Ni3PdIn8 [No. 221] by DFT (LDA) -> formation energy from the elements -0.25 eV per atom
Mg3P2 [No. 164] by PET-OMAD-S (machine-learned potential) -> formation energy from the elements -0.64 eV per atom [experiment: Mg3P2 (Ia-3): formation enthalpy = -464 kJ/mol (298 K)]
ordered AlSe0.5S0.5 [No. 8] by DFT (LDA) (remark: doubtful: it includes the strain energy of another functional's geometry) -> formation energy from the elements -0.79 eV per atom
ZrPd2P2 [No. 164] by DFT (r2SCAN) -> formation energy from the elements -0.91 eV per atom
LiNaAg2Se2 [P-3m1] by MS-PBEl -> formation energy from the elements -0.58 eV per atom
NaGeAs [R3m] by DFT (r2SCAN) -> formation energy from the elements -0.37 eV per atom
GaAl6N4As3 [No. 160] by SCAN+rVV10 (remark: doubtful: it includes the strain energy of another functional's geometry) -> formation energy from the elements -0.64 eV per atom
PdNiSn2 [No. 123] by DFT (PBEsol) -> formation energy from the elements -0.21 eV per atom